When tetragonal MnHg (P4/mmm) (on the lattice of PdHg) is calculated with PET-OMat-S (machine-learned potential), the bulk modulus is 75 GPa.